First-principles data

According to DFT-HSE06, a near-interfacial H_i defect in the SiO₂-on-4H-SiC(11̄00) structure (distance to interface 2 = 1.8 Å, in a-SiO₂, CN(O) = 1 at q = +1, CN(O) = 1 at q = -1) (remark: one site in one model; involves a charge that breaks a bond of the interface's own; the H stays a proton, with its electrons on the stack's own atoms) has a net spin moment (charge state -1) of 0.00 μB, a length of the H atom's shortest bond, to O (charge state -1) of 1.021 Å and an intrinsic atomic orbital (IAO) charge of the H atom (charge state -1) of 0.35 e.
At the DFT-HSE06 level, interstitial O near the interfaces of the Hf₀.₅Zr₀.₅O₂/SiO₂ stack on Si(001) (1.5 Å into the amorphous SiO2 from interface 2, the first interface of SiO2 with Hf0.5Zr0.5O2, bonded to 1 O + 1 Si at charge 0, bonded to 2 Si at charge -2) (remark: one site in one model) shows a net spin moment (charge state -2) of 0.00 μB, a length of the O atom's shortest bond, to Si (charge state -2) of 1.584 Å and an intrinsic atomic orbital (IAO) charge of the O atom (charge state -2) of -0.93 e.
At the HSE06+D3(BJ) level, an O dangling bond (backed by one Si) with F in place of the O near the interface of amorphous SiO2 on monolayer MoS2 (3.4 Å into the amorphous SiO2 from interface 2) (remark: one site in one model) shows a net spin moment (charge state 0) of 0.00 μB, a length of the F atom's shortest bond, to Si (charge state 0) of 1.572 Å and an intrinsic atomic orbital (IAO) charge of the F atom (charge state 0) of -0.54 e.
According to DFT-HSE06, a near-interface O_i at the GaN(0001)/HfO₂ interface (1.0 Å into the amorphous HfO2 from interface 1, the Ga face, (0001), of GaN against HfO2, bonded to 2 Ga + 1 N at charge +2, bonded to 1 Ga + 2 Hf at charge -2) (remark: one site in one model; its depth differs with its charge) has a net spin moment (charge state +2) of 2 μB, a length of the O atom's shortest bond, to N (charge state +2) of 1.239 Å, an intrinsic atomic orbital (IAO) charge of the O atom (charge state +2) of -0.19 e and a largest Hirshfeld spin of one atom, on N (charge state +2) of 1.01 μB.
At the DFT-HSE06 level, H interstitial near the HfSiO₄–Si(001) interface (lower Si(001)/a-HfSiO₄ interface 2, 7.6 Å into the HfSiO₄, coordinated to 1 O at q = +1, to 1 Si at q = -1) (remark: one site in one model) shows a net spin moment (charge state -1) of 0.00 μB, a length of the H atom's shortest bond, to Si (charge state -1) of 1.475 Å and an intrinsic atomic orbital (IAO) charge of the H atom (charge state -1) of -0.20 e.
According to DFT-HSE06, oxygen interstitial near the heterointerface of an amorphous Al₂O₃ film on amorphous InGaZn₄O₇ (4.3 Å into the amorphous InGaZn4O7 from interface 1, bonded to 1 Ga + 1 In + 2 Zn at charge 0, bonded to 2 Al + 1 In + 1 Zn at charge -2) (remark: one site in one model; the defect moves or rebonds away from this site) has a net spin moment (charge state 0) of 0.00 μB, a length of the O atom's shortest bond, to Ga (charge state 0) of 1.810 Å and an intrinsic atomic orbital (IAO) charge of the O atom (charge state 0) of -1.04 e.
According to DFT-HSE06, interstitial hydrogen near the interface of a HfO₂/SiO₂ stack on Si₀.₇₅Ge₀.₂₅(001) strained to the Si lattice (0.6 Å into the Si0.75Ge0.25 from interface 1, the upper (001) face of Si0.75Ge0.25 against SiO2, bonded to 2 Si at charge +1, bonded to 1 Si at charge -1) (remark: one site in one model) has a net spin moment (charge state +1) of 0.00 μB, a length of the H atom's shortest bond, to Si (charge state +1) of 1.624 Å and an intrinsic atomic orbital (IAO) charge of the H atom (charge state +1) of -0.16 e.
According to DFT-HSE06, an N dangling bond (backed by two Si) with added OH near the interface of nitrided SiO2 on Si(001) (2.0 Å into the amorphous SiO2 from interface 2) (remark: one site in one model) has a net spin moment (charge state 0) of 0.00 μB.